First-principles data

AuY4Zn (space group P4/mmm), +2.4% biaxial strain in the (001) plane by BEEF-vdW => volume per atom 27 Å3/atom
Pt3Se6Te2Ti (space group P3m1) by SCAN+rVV10 => density of electronic states g(E) within roughly 0.4 eV on either side of the Fermi level 0.289 states/eV per atom, spin polarization P close to the Fermi level 18.45 %, largest atomic spin magnetic moment 0.191 μB
C3MoTaTi (space group C2/m) by MS-PBEl (remark: doubtful: it includes the strain energy of another functional's geometry) => energy relative to the Imm2 ordering 2.526 meV per atom
C6H11NO2 (space group P-1), +1.5% uniaxial strain along [010], other dimensions held by PET-MAD-S 1.6+D3(BJ) (machine-learned potential) (remark: doubtful: a label or description may not fit the structure that was computed) => σ (uniaxial, tension positive) 0.294 GPa
Au3BiNa2RbSb (space group R3m) by r2SCAN meta-GGA => ΔHf -0.4 eV per atom
BaCaCdSb2 (space group Cmc21), +1% uniaxial strain along [100] by HSE06 hybrid DFT => unit cell dimension a 4.806 Å, lattice constant b 18.72 Å, cell parameter along the c axis 7.461 Å, mass density 5.277 g/cm³, mean nearest-neighbour (NN) spacing 3.081 Å, distance from calcium to the closest atom in its first coordination shell 3.179 Å
Al6GdY2Zn6 (space group Fmmm) by DFT (PBEsol) => isotropic aggregate VP 5.429 km/s, speed of sound (shear waves, polycrystal) 3.167 km/s, Debye temperature from elastic constants 399.7 K
Cd3SeTe2 (space group C2), on the lattice of Hg3SeTe2 by DFT (PBEsol) => mean nearest-neighbour (NN) spacing 2.748 Å, average Cd-site bond length (first coordination sphere) 2.753 Å